Simulation summary

Crystal & Case & Theory & Remark & Result \\
\hline
Si(100)-(2×1), with one Cl on each dimer atom & one impact of a neutral 25 eV Ne atom, incident along the normal, aimed at a point 0.1 Å from the highest Si atom, on a line that passes 0.75 Å from Cl 1.9 Å above the top and 0.10 Å from Si at the top, slab at 0 K, at the moment of the greatest force on the projectile & r2SCAN molecular dynamics & one trajectory, not a mean & instantaneous force on the projectile 35.3 eV/Å; distance between the projectile and the nearest Cl atom 1.40 Å; projectile depth below the topmost host atom (negative if above) -2.89 Å; projectile kinetic energy E$_k$ 9.46 eV \\
uncovered amorphous Al$_2$O$_3$ surface & one impact of a neutral 35 eV Ar atom, at normal incidence, lateral offsets 0.79 Å from O (0.6 Å down from the top) and 0.88 Å from Al (1.2 Å down from the top), surface at 0 K, at F$_{max}$ on the projectile & r2SCAN molecular dynamics & one trajectory, not a mean; a learned potential made the glass & instantaneous force on the projectile 39.0 eV/Å; distance between the projectile and the nearest Al atom 1.54 Å; projectile depth below the topmost host atom (negative if above) 0.00 Å; projectile kinetic energy E$_k$ 6.39 eV \\
fluorinated monoclinic HfO$_2$($\bar{1}$11) at a coverage of 18.3 F nm⁻² & one impact of a neutral 25 eV Ar atom, incident at 30° from the normal, on a line that passes 1.02 Å from F 1.2 Å above the top and 1.97 Å from F 1.0 Å above the top, slab at 0 K, at the moment of the greatest force on the projectile & r2SCAN molecular dynamics & one trajectory, not a mean & instantaneous force on the projectile 20.6 eV/Å; distance between the projectile and the nearest F atom 1.69 Å; projectile depth below the topmost host atom (negative if above) -2.38 Å \\
1L-MoS$_2$ & one impact of a neutral 50 eV Ar atom, snapshot at maximum force on the projectile, 75° off normal, 0 K slab, initial line of flight 1.74 and 1.81 Å from two outermost-layer S atoms & r2SCAN molecular dynamics & one trajectory, not a mean & instantaneous force on the projectile 10.7 eV/Å; distance between the projectile and the nearest S atom 2.02 Å; projectile depth below the topmost host atom (negative if above) -1.91 Å; projectile kinetic energy E$_k$ 45.45 eV \\